{"compound": "rhombohedral NdTlSe2", "space_group": "R-3m", "method": "PBEsol", "remark": "not the ground state", "volume per atom [Å³/atom]": 29.2}